Computed values

| formula | symmetry | functional | result |
|---|---|---|---|
| YAl3O6 | R-3 | r2SCAN+D3(BJ)-ATM | direction-averaged hole mass m_h (harmonic mean) 1.381 m_0; highest zone-center phonon frequency of the computed cell 729.5 cm⁻¹ |
| KNaTe | P-62m | r2SCAN meta-GGA | direction-averaged hole mass m_h (harmonic mean) 0.760 m_0 |